Computed values

| Compound | Symmetry | Case | Functional | Remark | Highest zone-center phonon frequency [cm⁻¹] |
|---|---|---|---|---|---|
| trigonal MgHgZnSe$_3$ | P3m1 | -2% biaxial strain in the (11-20) plane | PET-MAD-S 1.6 (machine-learned potential) | without LO-TO splitting | 309 |